Computed values

| Compound | Case | Theory | Remark | Result |
|---|---|---|---|---|
| amorphous SiO2 with 4.1 OH per nm² | tricarbonyl(trimethylenemethane)ruthenium adsorbed on a full inhibitor layer of (dimethylamino)dimethyl(3,3,3-trifluoropropyl)silane (bound by SiMe2(C2H4CF3)(NMe2) + H* → SiC5H10F3* + C2H7N; 2.1 per nm²), 1.45 nm² cell | transition-state theory on optB88-vdW//r2SCAN+rVV10 | not checked against measurements; one patch of a glass that a learned potential made; the slab has a lower form; with estimated vibrations | Arrhenius activation energy for molecular desorption (250 °C) 0.73 eV; log10 of the rate coefficient for molecular desorption in s⁻¹ at 150 °C 8.9; log10 of the rate coefficient for molecular desorption in s⁻¹ at 250 °C 10.5; log10 of the rate coefficient for molecular desorption in s⁻¹ at 350 °C 11.7 |
| clean (0001) surface of ruthenium | tricarbonyl(trimethylenemethane)ruthenium adsorbed on a full inhibitor layer of phenol (bound by phenol → C6H5O* + ½ H2; 2.5 per nm²), less one molecule per cell,, 1.57 nm² of surface per supercell | transition-state theory on r2SCAN+rVV10 | not checked against measurements; with estimated vibrations | Arrhenius activation energy for molecular desorption (250 °C) 4.02 eV; log10 A (s⁻¹), molecular desorption, 250 °C 18.2; log10 of the rate coefficient for molecular desorption in s⁻¹ at 150 °C -29.8; log10 of the rate coefficient for molecular desorption in s⁻¹ at 250 °C -20.6; log10 of the rate coefficient for molecular desorption in s⁻¹ at 350 °C -14.4 |
| (110) face of tungsten with a half monolayer of atomic oxygen adsorbed in threefold hollow positions (2×1 periodicity) | tricarbonyl(trimethylenemethane)ruthenium adsorbed on a full inhibitor layer of (dimethylamino)trimethylsilane (bound by SiMe3(NMe2) → SiC3H9* + C2H6N*; 1.2 per nm²), less one molecule per cell,, 1.70 nm² of surface per supercell | transition-state theory on rev-vdW-DF2//r2SCAN+rVV10 | not checked against measurements; with estimated vibrations | Arrhenius activation energy for molecular desorption (250 °C) 0.55 eV; log10 of the rate coefficient for molecular desorption in s⁻¹ at 150 °C 11.0; log10 of the rate coefficient for molecular desorption in s⁻¹ at 250 °C 12.3 |
| amorphous HfO2 with 6.7 OH per nm² | MoO2Cl2 adsorbed on a full inhibitor layer of bis(dimethylamino)dimethylsilane (bound by SiMe2(NMe2)2 + H* → SiC4H12N* + C2H7N; 1.7 per nm²), 1.19 nm² cell | transition-state theory on r2SCAN+rVV10 | not checked against measurements; one patch of a glass that a learned potential made; with estimated vibrations | Arrhenius activation energy for molecular desorption (400 °C) 1.63 eV; log10 A (s⁻¹), molecular desorption, 400 °C 17.9; log10 of the rate coefficient for molecular desorption in s⁻¹ at 250 °C 2.2; log10 of the rate coefficient for molecular desorption in s⁻¹ at 400 °C 5.8; log10 of the rate coefficient for molecular desorption in s⁻¹ at 550 °C 8.0 |
| pristine TiN(100) | Mo(CO)6 adsorbed on a full inhibitor layer of N,N-dimethylaniline (bound by PhNMe2 → C8H10N* + ½ H2; 2.2 per nm²), 1.78 nm² of surface per supercell | transition-state theory on r2SCAN+rVV10 | not checked against measurements; with estimated vibrations | Arrhenius activation energy for molecular desorption (250 °C) 0.40 eV; log10 A (s⁻¹), molecular desorption, 250 °C 16.4; log10 of the rate coefficient for molecular desorption in s⁻¹ at 150 °C 11.7; log10 of the rate coefficient for molecular desorption in s⁻¹ at 250 °C 12.6 |
| hydroxylated w-ZnO(0001) with 5.6 bridging OH nm⁻² | bis(ethylcyclopentadienyl)ruthenium adsorbed on a full inhibitor layer of aniline (bound by aniline + OH* → C6H6N* + H2O; 4.9 per nm²), less one molecule per cell,, 1.44 nm² of surface per supercell | transition-state theory on optB88-vdW//r2SCAN+rVV10 | not checked against measurements; the polar slab has an unscreened field; with estimated vibrations | Arrhenius activation energy for molecular desorption (250 °C) 0.78 eV; log10 of the rate coefficient for molecular desorption in s⁻¹ at 150 °C 8.9; log10 of the rate coefficient for molecular desorption in s⁻¹ at 250 °C 10.7; log10 of the rate coefficient for molecular desorption in s⁻¹ at 350 °C 11.9 |